Compound, System, Functional, Minimum Ta-Rh distance [Å], net atomic charge of the Ta solute from Bader analysis [e], Normal expansion relative to the clean grain boundary [Å]
Ta at the Σ7(321)[-111] symmetric tilt GB in fcc Rh, "substituting for Rh, 1.23 solute atoms per nm²", r²SCAN, 2.63, 1.63, 0.03